Relaxed structures from a DFT study of interstitial H at the Zn core of the 30° Shockley partial in ZnTe (F-43m)

They can include metastable forms and reference structures, such as a clean host or a free molecule. Learned potentials proposed many of the starting structures, and made any amorphous part.

The defect in the dipole's cell (HTe288Zn288, charge -1), relaxed in r2SCAN:
577
Lattice="23.1802 -21.2111 1.0321 21.8721 21.2111 -1.1864 0 0 17.2967" pbc="T T T"
Te 11.876 10.097 -0.551
Zn 26.916 7.534 -0.45
Te 26.905 10.172 -0.454
Zn 14.381 10.98 -0.451
Zn 29.389 11.075 -0.547
Te 29.395 13.698 -0.504
Te 16.929 6.585 -0.394
Te 24.436 6.653 -0.386
Zn 19.425 7.474 -0.369
Te 19.407 10.132 -0.394
Zn 21.9 11.036 -0.395
Te 14.41 13.652 -0.438
Te 21.916 13.683 -0.366
Zn 16.921 14.532 -0.373
Zn 24.419 14.573 -0.398
Te 24.458 17.216 -0.32
Zn 19.497 18.095 -0.275
Zn 22.274 0.443 -0.064
Te 19.8 -0.446 -0.033
Zn 14.749 0.338 0.009
Zn 29.592 0.399 -0.014
Zn 19.926 -3.088 0.126
Te 27.347 -0.851 0.127
Te 17.448 -3.981 0.181
Te 24.984 -4.038 0.173
Te 30.065 -7.539 0.325
Te 32.584 -3.94 0.311
Te 15.015 -7.519 0.352
Zn 32.563 -6.631 0.403
Zn 27.564 -3.374 0.388
Zn 12.486 -3.082 0.356
Zn 10.022 -6.628 0.581
Te 10.01 -4.024 0.639
Te 40.159 -4.018 0.738
Zn 35.113 -3.153 0.661
Zn 5.093 -3.089 0.803
Te 35.359 -0.461 0.936
Te 42.808 -0.458 0.893
Te 5.177 -0.443 0.928
Zn 40.347 0.451 0.948
Zn 2.731 0.456 1.024
Te 40.535 3.095 1.167
Zn 5.515 3.961 1.28
Zn 35.642 4.088 1.307
Te 35.656 6.7 1.386
Te 33.134 3.272 1.544
Zn 8.107 7.44 1.496
Zn 33.166 0.713 1.566
Te 10.691 2.962 1.572
Zn 30.631 7.566 1.573
Te 30.644 10.189 1.596
Zn 13.175 3.888 1.724
Zn 28.191 3.968 1.737
Te 13.151 6.562 1.68
Te 28.178 6.616 1.699
Te 15.645 10.115 1.721
Zn 25.651 11.046 1.716
Zn 28.156 14.584 1.674
Te 25.769 3 1.77
Te 20.697 6.61 1.8
Zn 15.651 7.448 1.754
Zn 23.183 7.511 1.774
Te 23.157 10.157 1.761
Zn 18.146 11.001 1.763
Te 18.169 13.661 1.789
Te 25.659 13.686 1.752
Zn 20.672 14.557 1.801
Te 18.29 3.07 1.874
Zn 20.775 3.955 1.874
Te 20.723 17.207 1.878
Zn 23.234 18.109 1.855
Zn 11.18 0.292 1.988
Zn 26.044 0.337 2.046
Te 23.532 -0.474 2.126
Zn 18.521 0.428 2.11
Te 16.069 -0.474 2.179
Te 31.001 -0.482 2.179
Te 26.148 -18.108 2.281
Zn 21.172 -17.213 2.303
Te 21.191 -3.986 2.299
Zn 16.183 -3.109 2.346
Zn 23.684 -3.116 2.282
Te 21.239 -14.57 2.386
Te 28.751 -14.592 2.414
Zn 23.75 -13.692 2.377
Te 23.769 -11.045 2.407
Zn 26.28 -10.185 2.438
Zn 18.776 -10.142 2.435
Te 18.753 -7.507 2.419
Te 26.279 -7.538 2.416
Zn 21.244 -6.625 2.379
Zn 31.28 -3.148 2.449
Zn 16.287 -13.652 2.466
Te 31.303 -11.098 2.532
Te 16.281 -11.026 2.507
Zn 28.817 -6.778 2.529
Zn 13.76 -6.65 2.528
Te 28.836 -4.145 2.541
Te 13.728 -4.034 2.485
Zn 33.806 -10.214 2.628
Te 33.823 -7.53 2.586
Zn 11.271 -10.152 2.663
Te 11.27 -7.534 2.714
Zn 36.338 -6.681 2.752
Te 36.391 -4.006 2.825
Zn 8.813 -3.105 2.844
Te 6.308 -3.999 2.94
Zn 38.922 -3.132 2.905
Te 8.864 -0.482 3.085
Te 39.083 -0.467 3.096
Zn 6.442 0.472 3.084
Zn 36.65 0.498 3.121
Zn 44.063 0.455 3.069
Te 1.469 -0.447 3.171
Zn 39.328 4.013 3.341
Te 6.776 3.099 3.447
Te 36.821 3.123 3.441
Zn 9.368 3.904 3.646
Zn 34.407 7.573 3.571
Zn 31.856 4.113 3.735
Te 9.351 6.572 3.685
Te 31.907 6.721 3.725
Zn 11.871 7.423 3.824
Te 11.879 10.107 3.778
Zn 29.386 11.063 3.772
Te 29.392 13.688 3.819
Te 14.511 3.041 3.94
Te 29.465 3.099 3.937
Zn 24.546 3.925 3.925
Te 16.929 6.591 3.931
Te 24.453 6.589 3.916
Zn 26.922 7.507 3.865
Te 19.406 10.133 3.927
Te 26.905 10.149 3.864
Zn 14.383 10.986 3.875
Zn 21.901 11.03 3.921
Te 14.411 13.656 3.888
Zn 24.418 14.572 3.923
Te 22.057 3.069 4.05
Zn 16.999 3.933 4.015
Zn 19.424 7.477 3.952
Te 21.916 13.679 3.954
Zn 16.92 14.535 3.951
Te 24.458 17.214 4
Zn 19.494 18.101 4.048
Te 12.364 -0.506 4.316
Te 19.796 -0.459 4.288
Te 27.253 -0.486 4.332
Zn 14.801 0.415 4.328
Zn 22.266 0.426 4.258
Zn 29.672 0.482 4.279
Zn 19.923 -3.1 4.449
Te 22.394 -18.109 4.456
Zn 24.918 -17.221 4.451
Te 24.99 -14.572 4.536
Te 22.508 -7.507 4.546
Te 17.449 -3.993 4.51
Te 24.955 -3.99 4.48
Te 17.507 -14.563 4.614
Zn 20.01 -13.674 4.557
Zn 27.515 -13.715 4.581
Te 27.539 -11.058 4.609
Te 20.021 -11.033 4.591
Zn 22.522 -10.152 4.567
Zn 17.497 -6.626 4.584
Zn 25.01 -6.638 4.558
Zn 12.466 -3.115 4.637
Zn 27.453 -3.127 4.555
Zn 15.031 -10.15 4.683
Zn 30.07 -10.246 4.711
Te 30.09 -7.584 4.705
Te 15.016 -7.527 4.681
Zn 32.577 -6.644 4.738
Te 32.604 -3.95 4.662
Te 12.532 -11.018 4.809
Zn 10.023 -6.652 4.899
Te 10.01 -4.04 4.976
Zn 35.128 -3.155 4.995
Te 40.158 -4.015 5.063
Zn 5.094 -3.093 5.121
Te 42.807 -0.453 5.22
Te 5.184 -0.446 5.236
Te 35.355 -0.459 5.264
Zn 2.737 0.458 5.34
Zn 40.346 0.455 5.274
Zn 10.051 0.29 5.408
Te 40.533 3.099 5.489
Zn 5.532 3.956 5.622
Zn 35.667 4.094 5.635
Te 35.664 6.705 5.711
Te 10.588 2.951 5.813
Zn 33.159 0.723 5.861
Te 33.16 3.283 5.885
Zn 8.12 7.415 5.866
Zn 30.642 7.581 5.904
Te 30.647 10.201 5.922
Te 13.124 6.508 6.003
Te 28.184 6.642 6.034
Te 15.635 10.098 6.042
Zn 25.649 11.035 6.032
Zn 28.147 14.575 5.998
Zn 13.136 3.802 6.055
Zn 28.217 4.005 6.098
Te 20.7 6.606 6.115
Zn 15.622 7.424 6.076
Zn 23.191 7.486 6.07
Te 23.159 10.139 6.069
Zn 18.135 10.996 6.082
Te 18.166 13.657 6.109
Te 25.653 13.674 6.071
Zn 20.666 14.566 6.113
Te 18.297 3.068 6.198
Te 25.776 3.072 6.154
Zn 20.78 3.953 6.194
Te 20.724 17.214 6.197
Zn 23.238 18.111 6.177
Zn 18.524 0.424 6.429
Te 16.072 -0.468 6.496
Te 23.521 -0.454 6.461
Te 30.976 -0.451 6.484
Zn 25.991 0.437 6.461
Te 26.158 -18.107 6.606
Zn 21.171 -17.209 6.627
Te 21.191 -3.978 6.627
Zn 23.677 -3.098 6.622
Te 21.242 -14.565 6.71
Te 28.757 -14.595 6.749
Zn 23.752 -13.681 6.7
Te 23.774 -11.032 6.73
Te 18.759 -7.503 6.746
Te 26.276 -7.507 6.737
Zn 21.249 -6.619 6.704
Zn 16.169 -3.107 6.659
Zn 16.295 -13.648 6.792
Te 16.287 -11.023 6.833
Zn 26.283 -10.162 6.758
Zn 18.782 -10.138 6.76
Zn 13.758 -6.631 6.844
Zn 28.783 -6.65 6.809
Te 13.712 -4.016 6.803
Te 28.745 -3.983 6.752
Zn 31.248 -3.127 6.757
Te 31.314 -11.117 6.889
Te 33.831 -7.531 6.924
Zn 33.811 -10.213 6.961
Zn 11.275 -10.141 6.99
Te 11.271 -7.524 7.043
Zn 36.344 -6.681 7.083
Zn 8.775 -3.071 7.148
Te 36.397 -4.006 7.158
Zn 38.927 -3.13 7.233
Te 6.291 -4.013 7.263
Te 39.081 -0.464 7.421
Zn 6.482 0.383 7.404
Zn 36.649 0.503 7.448
Zn 44.071 0.457 7.392
Te 8.876 -0.518 7.545
Te 1.479 -0.445 7.492
Zn 39.338 4.016 7.669
Te 6.763 3.045 7.784
Te 36.832 3.126 7.772
Zn 34.417 7.581 7.896
Zn 9.358 3.765 7.994
Te 9.368 6.483 8.03
Zn 31.869 4.128 8.07
Te 31.915 6.734 8.054
Zn 11.865 7.407 8.144
Te 11.882 10.093 8.101
Zn 29.389 11.072 8.1
Te 29.395 13.695 8.143
Te 16.921 6.584 8.246
Te 24.442 6.632 8.243
Zn 26.919 7.529 8.199
Te 19.402 10.135 8.241
Te 26.905 10.166 8.189
Zn 14.386 10.978 8.199
Zn 21.889 11.056 8.21
Te 14.417 13.65 8.214
Zn 24.42 14.576 8.241
Te 14.49 3.001 8.265
Te 29.476 3.123 8.282
Zn 16.963 3.921 8.322
Zn 24.517 3.981 8.296
Zn 19.412 7.478 8.262
Te 21.912 13.698 8.264
Zn 16.925 14.533 8.276
Te 24.459 17.218 8.323
Te 22.046 3.085 8.377
Zn 19.499 18.098 8.374
Te 12.353 -0.555 8.514
Te 19.79 -0.449 8.62
Zn 22.257 0.444 8.606
Zn 29.672 0.507 8.613
Te 27.242 -0.438 8.679
Zn 14.753 0.334 8.664
Te 22.395 -18.105 8.778
Zn 24.919 -17.216 8.77
Te 17.444 -3.98 8.831
Te 24.953 -3.969 8.811
Zn 19.92 -3.091 8.779
Te 17.513 -14.559 8.94
Te 24.99 -14.563 8.858
Zn 20.015 -13.669 8.882
Zn 27.511 -13.697 8.901
Te 20.027 -11.027 8.916
Te 27.537 -11.035 8.929
Zn 22.527 -10.144 8.893
Te 22.511 -7.497 8.873
Zn 17.498 -6.615 8.909
Zn 25.009 -6.62 8.888
Zn 27.446 -3.09 8.883
Zn 30.053 -10.176 9.014
Zn 15.035 -10.138 9.005
Te 15.016 -7.514 9.001
Te 30.058 -7.501 8.992
Te 32.582 -3.927 8.971
Zn 12.487 -3.084 9.007
Te 12.538 -11.012 9.132
Zn 32.567 -6.621 9.056
Zn 10.022 -6.63 9.23
Te 10.011 -4.026 9.288
Zn 35.116 -3.145 9.314
Te 40.163 -4.018 9.388
Zn 5.094 -3.089 9.449
Te 42.809 -0.455 9.542
Te 35.35 -0.452 9.588
Te 5.178 -0.443 9.575
Zn 40.349 0.456 9.598
Zn 2.733 0.458 9.671
Te 40.539 3.1 9.816
Zn 5.517 3.963 9.927
Zn 35.673 4.1 9.963
Te 35.669 6.71 10.037
Zn 8.11 7.444 10.144
Zn 33.158 0.735 10.193
Te 10.695 2.96 10.222
Te 33.166 3.294 10.217
Zn 30.644 7.59 10.234
Te 30.651 10.21 10.248
Te 13.156 6.561 10.329
Zn 23.137 7.596 10.343
Zn 28.16 14.592 10.32
Zn 13.178 3.887 10.373
Zn 28.205 4.026 10.438
Te 20.683 6.625 10.429
Te 28.183 6.662 10.361
Zn 15.655 7.447 10.402
Te 15.651 10.114 10.369
Te 23.141 10.223 10.371
Zn 18.152 11.002 10.408
Zn 25.653 11.063 10.354
Te 18.173 13.661 10.436
Te 25.662 13.701 10.394
Zn 20.675 14.558 10.444
Te 18.267 3.071 10.511
Te 25.754 3.122 10.479
Zn 20.738 3.968 10.507
Te 20.726 17.208 10.524
Zn 23.236 18.11 10.501
Zn 11.185 0.293 10.639
Te 16.079 -0.471 10.835
Te 23.529 -0.431 10.797
Te 30.971 -0.435 10.81
Zn 18.535 0.432 10.778
Te 26.149 -18.105 10.929
Zn 25.99 0.484 10.851
Zn 21.176 -17.206 10.952
Te 21.245 -14.561 11.036
Zn 23.755 -13.676 11.026
Zn 21.253 -6.608 11.031
Te 21.196 -3.965 10.954
Zn 16.191 -3.104 11.003
Zn 23.68 -3.075 10.961
Te 28.753 -14.588 11.061
Zn 16.299 -13.642 11.116
Te 23.777 -11.025 11.057
Zn 26.285 -10.151 11.085
Zn 18.785 -10.131 11.083
Te 18.763 -7.495 11.068
Te 26.276 -7.493 11.063
Zn 28.777 -6.616 11.136
Te 13.736 -4.027 11.137
Te 28.729 -3.943 11.087
Zn 31.239 -3.114 11.079
Te 31.308 -11.093 11.175
Te 16.291 -11.016 11.155
Te 33.829 -7.527 11.234
Zn 13.766 -6.643 11.179
Zn 33.812 -10.211 11.276
Zn 11.28 -10.14 11.315
Te 11.276 -7.523 11.364
Zn 36.343 -6.679 11.401
Te 36.393 -4.004 11.473
Zn 8.817 -3.101 11.493
Te 6.311 -3.992 11.586
Zn 38.925 -3.131 11.555
Te 8.867 -0.478 11.733
Te 39.083 -0.465 11.743
Zn 6.444 0.474 11.731
Zn 44.065 0.457 11.717
Te 1.471 -0.446 11.818
Zn 36.651 0.503 11.773
Zn 39.337 4.018 11.994
Te 6.777 3.101 12.094
Te 36.832 3.126 12.099
Zn 34.416 7.584 12.221
Zn 9.37 3.905 12.294
Te 9.356 6.574 12.33
Zn 31.858 4.132 12.4
Te 31.916 6.739 12.38
Te 11.885 10.108 12.425
Zn 29.396 11.089 12.424
Zn 24.398 4.223 12.48
Te 24.396 6.816 12.506
Zn 11.876 7.424 12.473
Zn 26.922 7.564 12.522
Te 26.91 10.2 12.511
Zn 14.389 10.985 12.524
Te 14.415 13.655 12.536
Te 29.399 13.71 12.468
Te 14.511 3.044 12.591
Te 29.466 3.135 12.607
Te 16.934 6.595 12.58
Zn 19.429 7.483 12.6
Te 19.41 10.138 12.575
Zn 21.901 11.041 12.569
Te 21.917 13.689 12.602
Zn 16.926 14.533 12.601
Zn 24.421 14.577 12.571
Te 24.46 17.219 12.647
Te 22.018 3.118 12.67
Zn 16.999 3.937 12.668
Zn 19.499 18.095 12.699
Zn 29.65 0.513 12.945
Te 12.367 -0.5 12.967
Te 19.838 -0.429 12.953
Zn 14.805 0.419 12.979
Zn 22.319 0.478 12.974
Te 22.396 -18.107 13.104
Zn 24.92 -17.217 13.098
Te 24.961 -3.955 13.142
Zn 19.948 -3.072 13.119
Te 27.211 -0.368 13.087
Te 24.993 -14.567 13.182
Zn 20.014 -13.666 13.207
Zn 27.517 -13.706 13.225
Te 20.027 -11.023 13.24
Te 27.54 -11.047 13.248
Zn 22.527 -10.137 13.219
Te 22.514 -7.489 13.198
Zn 17.51 -6.611 13.235
Zn 25.012 -6.608 13.218
Te 17.472 -3.977 13.164
Zn 27.435 -3.026 13.242
Te 17.512 -14.557 13.265
Zn 30.062 -10.207 13.329
Zn 15.04 -10.14 13.331
Te 15.028 -7.516 13.33
Te 30.071 -7.535 13.287
Te 32.584 -3.935 13.283
Zn 12.471 -3.108 13.288
Zn 32.568 -6.626 13.371
Te 12.541 -11.008 13.458
Zn 10.031 -6.64 13.549
Te 10.014 -4.029 13.626
Zn 35.115 -3.147 13.633
Te 40.161 -4.018 13.711
Zn 5.095 -3.089 13.769
Te 35.352 -0.456 13.909
Te 42.809 -0.457 13.868
Te 5.185 -0.443 13.883
Zn 40.348 0.453 13.922
Zn 2.737 0.458 13.988
Zn 10.052 0.295 14.057
Te 40.536 3.096 14.14
Zn 5.532 3.959 14.268
Zn 35.657 4.093 14.287
Te 35.663 6.704 14.362
Zn 33.147 0.716 14.508
Te 10.59 2.956 14.462
Te 33.152 3.276 14.541
Zn 8.118 7.426 14.502
Te 25.604 3.373 14.575
Zn 30.64 7.601 14.557
Te 30.655 10.219 14.572
Zn 28.15 14.584 14.649
Zn 13.14 3.806 14.708
Zn 28.101 4.04 14.721
Te 13.129 6.511 14.654
Te 28.183 6.684 14.675
Zn 15.63 7.424 14.729
Te 15.64 10.098 14.694
Te 23.153 10.179 14.733
Zn 18.143 10.993 14.738
Zn 25.651 11.053 14.689
Te 25.655 13.69 14.724
Zn 20.779 3.967 14.849
Te 20.699 6.62 14.77
Zn 23.177 7.534 14.75
Te 18.169 13.654 14.762
Zn 20.673 14.555 14.774
Zn 23.239 18.109 14.828
Te 18.296 3.076 14.851
Te 20.727 17.206 14.85
Te 16.078 -0.462 15.144
Te 30.97 -0.462 15.127
Te 23.651 -0.365 15.142
Zn 18.531 0.432 15.08
Te 26.158 -18.106 15.253
Zn 21.172 -17.211 15.276
Zn 23.751 -13.685 15.347
Te 21.242 -3.938 15.286
Zn 16.176 -3.101 15.307
Zn 23.741 -3.022 15.307
Zn 26.077 0.764 15.299
Te 21.241 -14.567 15.358
Te 28.757 -14.593 15.392
Zn 16.294 -13.645 15.442
Te 23.772 -11.037 15.377
Zn 26.281 -10.171 15.403
Zn 18.786 -10.125 15.408
Te 18.773 -7.487 15.395
Te 26.276 -7.521 15.379
Zn 28.791 -6.678 15.429
Zn 21.264 -6.587 15.357
Te 28.749 -4.034 15.384
Zn 31.23 -3.136 15.393
Te 31.308 -11.105 15.509
Te 16.292 -11.018 15.482
Zn 13.764 -6.625 15.492
Te 13.719 -4.01 15.451
Zn 33.807 -10.208 15.601
Zn 11.282 -10.132 15.639
Te 33.823 -7.525 15.557
Te 11.277 -7.516 15.692
Zn 36.338 -6.679 15.724
Te 36.391 -4.005 15.796
Zn 8.775 -3.065 15.798
Te 6.292 -4.005 15.912
Zn 38.922 -3.132 15.878
Zn 44.071 0.453 16.041
Te 39.081 -0.467 16.066
Te 1.48 -0.447 16.14
Zn 6.48 0.385 16.053
Zn 36.648 0.5 16.093
Te 8.875 -0.512 16.194
Zn 39.331 4.011 16.317
H 26.781 1.603 16.421
Te 6.761 3.048 16.431
Te 36.826 3.122 16.421
Zn 34.393 7.562 16.543
Zn 9.355 3.772 16.64
Zn 31.769 4.077 16.704
Te 9.363 6.491 16.672
Te 31.895 6.697 16.695
Zn 11.862 7.412 16.79
Te 14.497 3.005 16.918
Te 29.389 3.033 16.868
Zn 24.53 3.997 16.881
Te 22.052 3.091 17.026
Zn 16.974 3.923 16.982
Te 12.35 -0.554 17.159
Te 22.395 -18.11 17.427
Zn 24.918 -17.221 17.418
Te 24.988 -14.571 17.505
Zn 20.008 -13.678 17.53
Zn 27.51 -13.706 17.547
Zn 22.517 -10.164 17.54
Te 22.497 -7.523 17.521
Zn 24.995 -6.667 17.536
Te 17.507 -14.565 17.588
Te 20.017 -11.038 17.564
Te 27.536 -11.05 17.572
Zn 17.497 -6.615 17.556
Zn 30.057 -10.202 17.651
Zn 15.028 -10.145 17.653
Te 12.53 -11.026 17.78
